Computed values

compound; space group; case; method; result
KSbO3-type Bi3Os3O11; -; -; DFT (r2SCAN); ΔEf -1.22 eV per atom
LiLa2In; Fm-3m; -; DFT (r2SCAN); average volume per atom 30.6 Å³ per atom
Ni(SCN)2; C2/m; -; r²SCAN+rVV10; "crystal density 2.66 g/cc; formation energy ΔEcp relative to the most competing phases 313 meV atom⁻¹; cohesive energy 5.05 eV per atom"
TaSiN3; #194; -; DFT (r2SCAN); "crystal density 8.18 g/cc; formation energy ΔEcp relative to the most competing phases 311 meV atom⁻¹; cohesive energy 6.36 eV per atom; total DOS at the Fermi energy 0.04 per eV per atom"
Cu4MgO3; P21/m; -; DFT (r2SCAN); magnetization M 0.00 μB per atom
Tl2TiO5; #62; -; r²SCANh; ΔEf -1.74 eV per atom
Fe2PdAg; P4/mmm; -; DFT (r2SCAN); "crystal density 9.60 g/cc; formation energy ΔEcp relative to the most competing phases 6 meV atom⁻¹; cohesive energy 4.14 eV per atom; total DOS at the Fermi energy 0.52 per eV per atom"
CeSi2O6; P-31m; -; hybrid DFT (HSE06); theoretical band gap 3.28 eV
PdHfO4; #13; -; DFT (r2SCAN); average volume per atom 11.4 Å³ per atom
Zr5O3; #36; -; DFT (r2SCAN); magnetization M 0.00 μB per atom
Y4MnFe3O12; #14; -; DFT (r2SCAN); "crystal density 5.70 g/cc; formation energy ΔEcp relative to the most competing phases 3 meV atom⁻¹"
LaTiAs2; P4/nmm; -; r²SCAN+rVV10; magnetization M 0.00 μB per atom
Co4Pd6Pt4Be; I4/mmm; -; DFT (r2SCAN); magnetization M 0.66 μB per atom
Ca2MgZnAs2Cl2; #156; light: 450, lifetime: 1, gap: HSE06, bands: semilocal; a photovoltaic cell's simulation (drift-diffusion, with HSE06's gap and AMSET on r²SCAN's bands); "optical-to-electrical conversion efficiency under 450 nm laser irradiation 51.4 %; open-circuit voltage under 450 nm laser illumination 1.65 V; Jsc/Pin (450 nm laser) 358 mA/W; PV cell fill factor under monochromatic laser light at 450 nm 87 %"
FeTaO4; #12; -; r²SCAN+U+rVV10; magnetization M 0.00 μB per atom
(111) CdMnGeO4 surface; #91; -; r²SCAN+U+rVV10; surface energy σ 1.35 J/m²
Ba2HfO4; #139; -; derived from the RPA on formation and cohesion (on r²SCAN's orbitals); E_form(RPA) normalised by the number of O atoms -6.03 eV
ScWGe2; #58; -; DFT (r2SCAN); "crystal density 8.96 g/cc; formation energy ΔEcp relative to the most competing phases 42 meV atom⁻¹; cohesive energy 5.34 eV per atom; total DOS at the Fermi energy 0.32 per eV per atom"
Ba3MoOSe4; #62; -; DFT (r2SCAN); "maximum on-site magnetic moment 0.68 μB; magnetization 0.00 T; energy of the lowest non-ferromagnetic order relative to the ferromagnetic state -9 meV per magnetic atom"
Co3Rh; #194; -; DFT (r2SCAN); "maximum on-site magnetic moment 2.03 μB; magnetization 1.61 T; magnitude of the spin polarisation P at the Fermi energy 63 %; energy of the lowest non-ferromagnetic order relative to the ferromagnetic state 75 meV per magnetic atom"
In3Al2N5; #143; -; DFT (r2SCAN); "crystal density 5.75 g/cc; formation energy ΔEcp relative to the most competing phases 75 meV atom⁻¹; cohesive energy 4.47 eV per atom; total DOS at the Fermi energy 0.01 per eV per atom"
Cs4MnFe3O8; #11; transition: Néel; HSE06 fit to orders; Curie-Weiss temperature from HSE06 energy mapping -1080 K
CaAuGaO4; #33; -; DFT (r2SCAN); theoretical Eg (direct) 1.80 eV
W2CuSn; #6; -; DFT (r2SCAN); "crystal density 12.44 g/cc; formation energy ΔEcp relative to the most competing phases 85 meV atom⁻¹; cohesive energy 5.69 eV per atom; total DOS at the Fermi energy 0.30 per eV per atom"
LiAl(CO3)2; R-3; -; DFT (r2SCAN); "modulus of elasticity in shear 59 GPa; elastic modulus 144 GPa"
Sc2GaN3; #44; -; DFT (r2SCAN); theoretical band gap 0.81 eV
MnFeRu4Sn2; #123; -; DFT (r2SCAN); "modulus of elasticity in shear 106 GPa; elastic modulus 273 GPa"
V4MnCo3; #229; -; DFT (r2SCAN); bulk modulus B 212 GPa
Be2B2O5; #5; -; DFT (r2SCAN); "crystal density 3.20 g/cc; formation energy ΔEcp relative to the most competing phases 91 meV atom⁻¹; cohesive energy 6.43 eV per atom"
GaV2O6; #8; -; spin-polarised G0W0@HSE06; energy of the lowest unoccupied d state relative to the CBM (G0W0 on HSE06) 0.00 eV
Na4Mn3SiO7; #143; -; r²SCAN+U, by a search for non-collinear orders; total magnetization from a noncollinear calculation 0.00 μB per formula unit
Mn2NiAl3; #123; -; DFT (r2SCAN); magnetization M 0.00 μB per atom